First-principles data

Sr4Mo3O10 in Immm, no. 71 by r2SCAN+U → mean Bader charge (Sr) 1.62 e, mean Bader charge (Mo) 2.31 e, mean Bader charge (O) -1.34 e
BaFeO2Br in C2/m, no. 12 by r2SCAN+U → formation energy -2.2 eV per atom
Sr2ZnO2Cl2 in I4/mmm, no. 139 by r²SCAN → formation energy -2.6 eV per atom
CaThRh4 in F-43m, no. 216 by r²SCAN → reflectance (450 nm) 52 %, reflectance (550 nm) 55 %, reflectance (633 nm) 68 %, reflectance (650 nm) 68 %
CuNbO3 in C2/m by r²SCAN → electron effective mass 3.70 electron masses
RbLiPaCl6 in P-31c by r2SCAN+rVV10 shifted to the HSE06 gap → onset of direct absorption at 1 per μm 4.87 eV, calculated onset above band gap 1.41 eV, onset of direct absorption at 10 per μm 5.02 eV, direct absorption at 589 nm 0.00 per μm, efficiency of an ideal solar cell 0.5 μm thick by direct absorption 0.2 %
Sr3Ce2HfN6 in C2/m, no. 12 by r²SCAN → electron effective mass 0.74 electron masses
Ni3Ga4 in Ia-3d, no. 230 by r²SCAN → mean Bader charge (Ni) -0.40 e, mean Bader charge (Ga) 0.30 e
Sr10Cu5WMo4O30 in C2/m, no. 12 by r²SCAN → nearest neighbours (Mo–O) 1.91 Å, nearest neighbours (W–O) 1.92 Å, nearest neighbours (Cu–O) 1.95 Å, nearest neighbours (Sr–O) 2.63 Å
Sc4Pd7Ge6 in Im-3m by r²SCAN → electrons per atom (filled shells, Sc 3d) 1.8, band centre from the Fermi level (filled shells, Sc 3d) -2.51 eV, electrons per atom (filled shells, Pd 4d) 9.2, band centre from the Fermi level (filled shells, Pd 4d) -4.00 eV, electrons per atom (filled shells, Ge 4s) 1.5, band centre from the Fermi level (filled shells, Ge 4s) -9.09 eV
Pb2Cu3B4O11 in P2/c, no. 13 by r2SCAN+U → mean Bader basin volume (Pb) 24.8 Å³, mean Bader basin volume (Cu) 11.4 Å³, mean Bader basin volume (B) 1.4 Å³, mean Bader basin volume (O) 13.3 Å³
CdCN3H6Br3 in C2/c, no. 15 by HSE06 → calculated least direct gap 4.55 eV, calculated band gap with spin-orbit coupling 4.45 eV
LiIn2GaI4 in P2/m by r2SCAN+rVV10 shifted to the HSE06 gap → refractive index at 589 nm (at 6° from a) 2.94, refractive index at 589 nm (along b) 2.95, refractive index at 589 nm (nearly perpendicular to the ab plane) 3.13
K4Pu3HfTe8 in R-3m, no. 166 by r2SCAN+rVV10 → nearest neighbours (Hf–Te) 2.94 Å, nearest neighbours (Pu–Te) 3.15 Å, nearest neighbours (K–Te) 3.44 Å
CeCr6S8 in R-3, no. 148 by r²SCAN → largest spin moment within a sphere 2.88 μB
SrZn2In2 in I4/mmm by r²SCAN → field gradient Vzz (Sr) 2.58 ×10²¹ V/m², field gradient's asymmetry (Sr) 0.00, quadrupole coupling size (Sr) 19.0 MHz, highest NQR line (Sr) 3.17 MHz, field gradient Vzz (Zn) -2.34 ×10²¹ V/m², field gradient's asymmetry (Zn) 0.00